Computed values

Q: What does HSE give for Ca2Ag3Sn (space group R-3m)?
A: The density of states within about 0.2 eV of the Fermi level is 0.389 states/eV per atom.

Task: estimate the HSE result for Mo3Nb4Pt (space group Pmmm).
Answer: density of states within about 0.2 eV of the Fermi level 0.473 states/eV per atom

Task: estimate the HSE result for MnP-type tungsten monophosphide (+4.5% biaxial strain in the (001) plane).
Answer: density of states within about 0.2 eV of the Fermi level 0.307 states/eV per atom, energy relative to the unstrained cell 57.28 meV/atom and mean in-plane stress, positive in tension 13.02 GPa

Q: What does r2SCAN+SOC give for GaSrZn3 (space group I4mm)?
A: The density of states within about 0.2 eV of the Fermi level is 0.408 states/eV per atom.

Task: estimate the LDA result for VP4 (vanadium tetraphosphide) (space group C2/c) (-0.8% biaxial strain in the (100) plane).
Answer: density of states within about 0.2 eV of the Fermi level 0.466 states/eV per atom, energy relative to the unstrained cell 1.500 meV/atom and mean in-plane stress, positive in tension -2.083 GPa

Q: What does HSE12s give for YPd6Zn (space group P4/mmm)?
A: The density of states within about 0.2 eV of the Fermi level is 0.574 states/eV per atom.

Task: estimate the GGA-PBEsol result for CoRh2Ti3 (space group P4/mmm).
Answer: density of states within about 0.2 eV of the Fermi level 1.154 states/eV per atom, spin polarisation near the Fermi level 5.74 %, shear modulus (Hill average) 59.49 GPa, Young's modulus (Hill average) 162.3 GPa, elastic constant C11 286.2 GPa and elastic constant C12 142.2 GPa

Task: estimate the GGA-PBEsol result for ScZn3 (space group Fm-3m).
Answer: density of states within about 0.2 eV of the Fermi level 0.304 states/eV per atom and mean Fermi velocity 7.726 10⁵ m/s

Q: What does r²SCAN give for CaP2Zr (space group R-3m)?
A: The density of states within about 0.2 eV of the Fermi level is 0.113 states/eV per atom, the Drude plasma energy (mean over directions) is 2.064 eV, the Drude plasma energy (in the basal plane) is 2.181 eV, the Drude plasma energy (along c) is 1.808 eV, the resistivity times mean free path, ρλ (mean over directions) is 65.86 10⁻¹⁶ Ω m² and the resistivity times mean free path, ρλ (in the basal plane) is 59.77 10⁻¹⁶ Ω m².

Task: estimate the GGA-PBEsol result for SrCuGe (space group P63/mmc).
Answer: density of states within about 0.2 eV of the Fermi level 0.803 states/eV per atom, Drude plasma energy (mean over directions) 4.715 eV, Drude plasma energy (in the basal plane) 5.705 eV, Drude plasma energy (along c) 1.265 eV, resistivity times mean free path, ρλ (mean over directions) 13.53 10⁻¹⁶ Ω m² and resistivity times mean free path, ρλ (in the basal plane) 9.545 10⁻¹⁶ Ω m²

Q: What does r²SCAN give for V2B3 (space group Cmcm) (+3% uniaxial strain along [100])?
A: The density of states within about 0.2 eV of the Fermi level is 0.398 states/eV per atom, the energy relative to the unstrained cell is 10.29 meV/atom and the uniaxial stress, positive in tension is 13.06 GPa.

Task: estimate the optB88-vdW result for C4MoSi2Ti (space group P3m1) (at 16 GPa).
Answer: density of states within about 0.2 eV of the Fermi level 0.257 states/eV per atom

Q: What does OFR2 give for Au3PdZr2 (space group P4mm)?
A: The density of states within about 0.2 eV of the Fermi level is 0.409 states/eV per atom.

Q: What does MS1 give for NbZrCN (space group R3m) (on the lattice of VZrCN)?
A: The density of states within about 0.2 eV of the Fermi level is 0.291 states/eV per atom and the mean Fermi velocity is 7.564 10⁵ m/s.

Q: What does LDA give for AlMo2Ti (space group F-43m)?
A: The density of states within about 0.2 eV of the Fermi level is 1.045 states/eV per atom and the mean Fermi velocity is 2.565 10⁵ m/s.

Task: estimate the HSE result for LaZrAs (space group P4/nmm).
Answer: density of states within about 0.2 eV of the Fermi level 0.678 states/eV per atom